DFT results

r2SCAN+rVV10 gives LiBeF3 (lithium trifluoroberyllate) (Cc) an E_form of -3.36 eV/atom. As measured, LiBeF3 (phase not stated) has a formation enthalpy of -394.8 kcal/mol (298 K).
DFT (r2SCAN) gives BaZnO2 (barium zinc oxide) (C2/c) an E_form of -2.07 eV/atom.
r2SCAN+rVV10 predicts that TlAlTe2 (I4/mcm) has an E_form of -0.55 eV/atom.
optB86b-vdW predicts that SnO (stannous oxide) (Iba2) has an E_form of -1.38 eV/atom. Measurements on SnO (P4/nmm) find a formation enthalpy of -1.48 eV/atom (single crystal, 298 K).
r2SCAN+rVV10 predicts that ClNbS (P63mc) has an E_form of -1.46 eV/atom.
HSE06+D3 gives BrH2Li2N (Cmm2) an E_form of -0.92 eV/atom.
DFT (r2SCAN) predicts that Cs2SrPbF6 (Pc) has an E_form of -3.19 eV/atom.
DFT (r2SCAN) predicts that BiO3Rb (Pm-3m) has an E_form of -1.18 eV/atom.
DFT (r2SCAN) gives LiSiAsSe (P3m1) an E_form of -0.63 eV/atom.
DFT (r2SCAN) gives BaC8Cd (Pmmm) an E_form of -0.02 eV/atom.
r2SCAN+rVV10 gives Cl5Cs2NbO (I4mm) an E_form of -2.21 eV/atom.
DFT (r2SCAN) gives Sr2NF (strontium nitride fluoride) (R-3m) an E_form of -2.07 eV/atom.